Calculated properties

| Compound | Symmetry | Case | Method | Remark | Result |
|---|---|---|---|---|---|
| Cu | Fm-3m | Ti on Cu's site | r²SCAN + defect scattering theory | - | residual resistivity in the dilute limit 11.7 μΩ cm per at.% |
| bulk CoCl2 | R-3m | etch reaction CoCl2(s) + CH4(g) → CoCl(CH3)(g) + HCl(g) | rev-vdW-DF2//r²SCAN+rVV10 | only r2SCAN+rVV10 has a lab check's verdict | overall reaction energy per atom removed 3.78 eV |
| gas-phase reaction CH2CCCCH2 → CH2CCCCH + H | - | - | ωB97M-V//PBE0-D3(BJ) in PySCF | - | reaction enthalpy at 298 K 339.0 kJ/mol |
| gas-phase oxidative addition Rh(C2H4)(acac) + SiH2Cl2 → Rh(SiH2Cl)(C2H4)(acac)Cl | - | acac: acetylacetonate | ωB97M-V//ωB97X-D3(BJ) | this method missed its lab check on activation energies | activation enthalpy at 298 K (from separated reactants, singlet path) -81.8 kJ/mol |
| free-standing ZrO₂ slab (parent phase: tetragonal P42/nmc, orientation: (112), cation layers: 8) | - | indexed with a = 3.6 Å, b = 3.6 Å, c = 5.2 Å, coverage of 1 NH₃ per 37 Å² on each surface | r²SCAN+rVV10 | not checked against measurements; it may have no barrier to the lower form; sensitive to the arrangement of H; only metastable | spacing between cation layers 1 and 2 (counted from the face with the higher vacuum level) 1.656 Å; spacing between cation layers 2 and 3 (counted from the face with the higher vacuum level) 1.889 Å; spacing between cation layers 3 and 4 (counted from the face with the higher vacuum level) 1.815 Å; spacing between cation layers 4 and 5 (counted from the face with the higher vacuum level) 1.812 Å; spacing between cation layers 5 and 6 (counted from the face with the higher vacuum level) 1.819 Å; spacing between cation layers 6 and 7 (counted from the face with the higher vacuum level) 1.893 Å |
| interstitial O in amorphous In-Ga-Zn-O with an In:Ga:Zn atomic ratio of 2:3:1 | - | at a site where it rests at charge 0 as a peroxide ion, with O bonded to In at 2.12 Å, In at 2.19 Å, and O bonded to Ga at 2.00 Å, Ga at 2.03 Å | DD-PBE0 | a learned potential made the glass; not checked against measurements, and a related check on crystals missed; a single hole may be bound too weakly; one site in one model | effective correlation energy U -0.60 eV |
| Si-Si oxidation step for SiGe in aqueous H₂O₂ (cluster model: SiH₂(OH)-Si(SiH₃)₂GeH₃) | - | 1 M etchant, +3 explicit H2O, multi-step oxidation | ωB97M-V/C-PCM//B3LYP-D4 | this method missed its lab check | Gibbs energy of the reactant complex relative to the separated reactants (25 °C) 28.2 kJ/mol; Gibbs energy of the first intermediate relative to the separated reactants (adduct, 25 °C) 86.1 kJ/mol; Gibbs energy of the second intermediate relative to the separated reactants (adduct, 25 °C) 43.4 kJ/mol; Gibbs energy of the third transition state relative to the separated reactants (Si-O forms, Si-Si breaks, O-O breaks and H transfer, 25 °C) 85.9 kJ/mol; Gibbs energy of the product complex relative to the separated reactants (25 °C) -479.6 kJ/mol |
| amorphous SiO₂ surface with an OH density of 4.1 nm⁻² | - | reaction [C2H3O2]* + MoF6 → F* + [C2H3O2]MoF5 at a full inhibitor layer of acetic acid (bound by AcOH + OH* → C2H3O2* + H2O; 3.4 per nm²), 1.45 nm² supercell, gas pressure 10 Pa | transition-state theory on r²SCAN+rVV10 | not checked against measurements; an unconfirmed saddle; one patch of a glass that a learned potential made; the separated products may be too high; the slab has a lower form; with estimated vibrations | log10 of the net rate per site in s⁻¹, ignoring competing reactions (250 °C) -9.3; log10 of the net rate per site in s⁻¹, ignoring competing reactions (400 °C) -7.5; log10 of the net rate per site in s⁻¹, ignoring competing reactions (550 °C) -6.4 |
| Ru(0001), with a full layer of H in fcc hollows | - | surface Ru atom (bonded to 4 H and 9 Ru; 0.1 Å above the adsorbate-free surface's top heavy atom) beside reacted Cl2 (split into 2 × Cl (on Ru)), coverage 0.99 per nm² | RPBE ΔSCF on r²SCAN+rVV10 geometries | other products may be lower | core-level Ru 3d5/2 binding energy (from the Fermi level, calibrated to one measured line) 279.97 eV; core-level Ru 3d5/2 binding-energy shift (relative to the substrate's own line) -0.02 eV |
| monoclinic (P21/c) ZrO2 with Sn on 12.5% of the cation sites | - | stress-free, one quasi-random Zr28Sn4O64 cell | HSE06 on r²SCAN+rVV10 geometries | not checked against measurements | energy relative to the polar Pca21 phase -50.9 meV per formula unit |
| gas-phase reaction GaMe3(SMe2) → GaMe3 + Me2S | - | - | r²SCAN-D4//PBE0-D3(BJ) | this method missed its lab check | bond dissociation enthalpy at 298 K 58.7 kJ/mol |
| VP₂ (vanadium phosphide) | C2/m | - | RPBE//rev-vdW-DF2 | not checked against measurements | formation energy (from solid V and black phosphorus) -0.61 eV/atom |
| sublimation Al2(C7H10F6NO2)2(Me)4(s) → Al2(C7H10F6NO2)2(Me)4(g) (C7H10F6NO2 has SMILES COCCNCC([O-])(C(F)(F)F)C(F)(F)F) | - | molecular crystal, P21/c symmetry, primitive-cell Z = 2, hypothetical structure with the In analogue as template | rev-vdW-DF2 | this method missed its lab check on differences between like compounds; probably too high, as the crystal has no thermal expansion or disorder | sublimation entropy at 298 K and 1 bar 245 J/(mol K) |
| amorphous InGaZnO₄ cooled from the melt at 270 K/ps | - | O atom (neighbours Zn at 1.92 Å (which has 4 O), Zn at 2.08 Å (4 O), In at 2.16 Å (5 O), In at 2.28 Å (5 O); 3.24 Å from the defect) at an O vacancy (charge +2; the missing O was bonded to 1 In, 1 Ga and 1 Zn; nearest metals In at 2.6 Å, Zn at 2.7 Å, Zn at 2.8 Å, Ga at 2.9 Å and In at 3.1 Å) | r²SCAN | such values missed their lab check; a learned potential made the glass; includes a lasting rearrangement of the glass; the sign means little, as η is near 1 | quadrupole coupling C_Q of ¹⁷O 2.31 MHz; field-gradient asymmetry η 0.89 |
| amorphous Al₂O₃ surface with an OH density of 7.2 nm⁻² | - | reaction O-H* + BuCCH → O-(BuCCH·H)* (BuCCH = 1-hexyne), A = 1.11 nm² per cell | optB88-vdW//r²SCAN+rVV10 | r2SCAN+rVV10 missed its lab check on barriers; includes a surface proton's move; one patch of a glass that a learned potential made; other bonds change too; the slab has a lower form | activation barrier (from the adsorbed state) 1.43 eV |
| tetragonal (P42/nmc) Hf0.5Zr0.5O2 with Ge on 6.25% of the cation sites | - | clamped to the polar phase's (111) plane at +2% biaxial strain, in its own lowest orientation, one quasi-random Hf15Zr15Ge2O64 cell | r²SCAN+rVV10 | the tetragonal cell is distorted, and is tetragonal only on average | volume per cation site 33.82 Å³; mean in-plane stress (positive if tensile) 2.5 GPa |
| clean TiN(100) | - | (1-ethyl-1,4-cyclohexadiene)(ethylbenzene)ruthenium adsorbed on a full inhibitor layer of acetic acid (bound by AcOH → C2H3O2* + ½ H2; 5.6 per nm²), 1.78 nm² supercell, gas pressure 10 Pa | transition-state theory on r²SCAN+rVV10 | not checked against measurements; its electronic state is in doubt; with estimated vibrations | log10 of the equilibrium fractional coverage by the intact molecule, ignoring reactions (250 °C) -10.0 |
| an adlayer of atomic C on Al-terminated θ-CuAl2(001) | - | 1.46 nm² cell | rev-vdW-DF2 | not checked against measurements | mean formation energy per adsorbate (0.7 per nm², against CH4(g) and H2(g)) 1.94 eV |
| the first transition state in the aqueous oxidation of the Si-Si bond of Si(SiH3)(CH3)(OH)-SiH3 (a cluster model of silicon with carbon) by H2O2 | - | 3 further explicit waters, etchant at 1 mol/L, multistep oxidation; at this point: Si-O forms and 2 H transfers | B3LYP-D4/C-PCM | - | Si-Si distance (bond to the leaving group) 2.377 Å; magnitude of the imaginary frequency 539 cm-1; Si-O distance (forming bond) 1.934 Å; angle between the forming bond and the bond to the leaving group 91 degrees |
| the gas-phase dissociation C3F3 → CF2C + CF | - | parent molecule: trifluoropropargyl radical | r²SCAN-D4//ωB97X-D3(BJ) | not checked against measurements | bond dissociation energy at 0 K 5.86 eV |
| hydrolytic cleavage by H₃O⁺(aq) of the Si–O bond in Si(NH₂)₃-OSiH₃ (a molecular model of SiO_xN_y) | - | 3 extra explicit H2O, [etchant] = 1 M, associative pathway | ωB97M-V/C-PCM//B3LYP-D4 | this method missed its lab check; probably overstates the barrier, as another protonated group would leave first | Gibbs energy barrier at 25 °C (largest rise from the reactants or any minimum reached first) 106.3 kJ/mol; log10 of the Eyring rate per bond in s⁻¹ (25 °C, 1 mol/L of etchant) -5.8 |
| interstitial C at the coincidence interface of Al3Sc(111) with N-terminated WC-type TaN(0001) | - | one solute atom per 0.87 nm², matched at 1:4 surface cells, rotated by 0°, TaN strained by -1.6% and -1.6% | PBEsol | not checked against measurements; an idealized interface, with no sites tried inside the TaN | segregation energy from an interstitial site in bulk Al3Sc (negative if bound) (most stable site) 0.23 eV |
| beta-Si₃N₄ | P6₃/m | Cᵢ, total magnetization (μB): 2 for q = 0, 1 for q = -1 | r²SCAN | the carrier changes its orbital on the way; such barriers missed their lab check, and real ones can be far lower | Marcus capture barrier (hole capture at charge -1) 0.04 eV |
| the gas-phase reaction CoCp(C2H4)(CO) → CoCp(C2H4) + CO | - | - | a collision-limit estimate on ωB97M(2)//PBE0-D3(BJ) | not checked against measurements; far from the other functionals | log10 of an upper bound on the high-pressure rate constant in s⁻¹ (200 °C) -13.2; log10 of an upper bound on the high-pressure rate constant in s⁻¹ (300 °C) -7.6; log10 of an upper bound on the high-pressure rate constant in s⁻¹ (400 °C) -3.7 |